DFT results

Crystal, Space group, Case, Method, Remark, Result, measured
Ba2Sr2Be2(CN2)3N2, P4/mbm, -, DFT-r2SCAN, -, B0 81 GPa, -
Bi₄Se, R3̄m, -, r2SCAN+D4, -, shear modulus 14 GPa; Young's modulus 36 GPa, -
(0001)-oriented TaMoSi₂N₅ surface, R3m, -, DFT-r2SCAN, -, surface energy 0.08 J/m^2, -
Al₇C₃N₃, P6₃mc, -, DFT-r2SCAN, -, theoretical density 3.08 g/cm³; energy relative to competing phases 110 meV atom⁻¹; E_coh 5.56 eV/atom; density of states at the Fermi energy 0.10 per eV per atom, density 3.046 g/cm³
Ba₂H₃(OH), P2₁/m, (011) surface plane, r2SCAN+rVV10, -, surface energy 0.54 J/m^2, -
LiThSnP₃, P3̄m1, -, r2SCAN+rVV10, -, shear modulus 25 GPa; Young's modulus 63 GPa, -
BaRu₂Ga₈, Pbam, -, DFT-r2SCAN, -, total magnetic moment per atom 0.00 μ_B/atom, -
Ba₂₆TmO₂₆N, Imm2, -, r2SCAN0, 4f levels left out, calculated band gap 2.73 eV, -
Li6Ca3MgP2N8, P1, -, DD-RSH-CAM, -, calculated Eg^dir − Eg (DD-RSH-CAM) 0.00 eV, -
BaGe₂O₅, Cmce, -, DFT-HSE06, -, calculated minimum direct band gap 3.96 eV; calculated band gap with SOC 3.96 eV; theoretical density 6.12 g/cm³; energy relative to competing phases 59 meV atom⁻¹, -
NbRuSi₂, Pnnm, -, DFT-r2SCAN, -, theoretical density 7.26 g/cm³; energy relative to competing phases 23 meV atom⁻¹; E_coh 6.17 eV/atom; density of states at the Fermi energy 0.35 per eV per atom, -
Ge₇As₅, C2/m, -, DFT-HSE06, -, calculated minimum direct band gap 1.90 eV; calculated band gap with SOC 1.70 eV, -
(101̄)-oriented LiHf₂N₃ surface, C2/m, -, DFT-r2SCAN, -, surface energy 1.33 J/m^2, -
(100)-oriented chalcopyrite-type ZnSnP₂ surface, -, slab: large, the study of adsorption in HSE06+D4 (starting from r2SCAN's structures), -, HSE06-D4 adsorption energy of CO -0.47 eV, -
Li2CdGeO4, Pmn21, interstitial H, the study of a defect in DD-RSH-CAM (with r2SCAN's lattice and size correction), -, "depth of the hydrogen interstitial donor level below the conduction band edge, from DD-RSH-CAM 0.44 eV; DD-RSH-CAM acceptor transition level of the defect relative to the valence band maximum 5.71 eV; DD-RSH-CAM energy separation between the deepest defect level and the nearer of the VBM and CBM 0.44 eV; H⁺ interstitial formation energy for EF at the top of the valence band (DD-RSH-CAM, chemical potential set by H₂ gas) -3.49 eV", -
ordered Sn₀.₇₅Ge₀.₂₅O₂, Immm, -, DFT-r2SCAN, -, E_f -1.82 eV/atom, -
GdZn7Ni12O31N, P1, -, r2SCAN+U, -, E_f -1.06 eV/atom, -
FeCoBe₄, F4̄3m, -, DFT-r2SCAN, -, shear modulus 159 GPa; Young's modulus 357 GPa, -
YZrSiAsS₂, P4/nmm, -, DFT-r2SCAN, -, weighted surface energy of the Wulff shape 0.74 J/m^2; percentage area of the main crystallographic form in the equilibrium habit 43 %; flatness of the crystal's equilibrium form 1.84; degree of elongation of the equilibrium particle shape 1; Wulff crystal sphericity 0.86; formation energy of a 5 nm nanoparticle -1.408 eV/atom, -
B₃₇N₃₅, Pm, -, "r2SCAN+rVV10, harmonic", -, "r2SCAN-calculated lowest optical vibrational frequency at Γ (minus sign for imaginary modes) 93 cm⁻¹; r2SCAN maximum zone-center phonon frequency without the nonanalytic correction 1507 cm⁻¹; lowest cell-doubling phonon frequency (r2SCAN, negative if imaginary) 40 cm⁻¹; largest imaginary phonon frequency (r2SCAN, given as negative, 0 if none) 0 cm⁻¹; highest phonon frequency calculated with r2SCAN 1601 cm⁻¹; r²SCAN mean phonon frequency 831 cm⁻¹", -
(111)-oriented ordered Sn₀.₁₂₅Ge₀.₈₇₅ surface, P4̄3m, -, r2SCAN+rVV10, -, surface energy 1.26 J/m^2, -
PdPtHg₂, Cmcm, -, DFT-r2SCAN, -, calculated band gap 0.00 eV, -
Li₄UO₅, I4/m, -, DFT-r2SCAN, -, theoretical density 5.78 g/cm³; energy relative to competing phases -21 meV atom⁻¹; E_coh 5.31 eV/atom, -
Zr₂₄Au₁₀C₁₂PS, P2₁/m, compare: elements, RPBE, -, volume calculated with the RPBE functional 17.22 A^3/atom; RPBE enthalpy of formation ΔHf at 0 K -0.735 eV/atom; maximum local magnetic moment (RPBE) 0.00 μB, -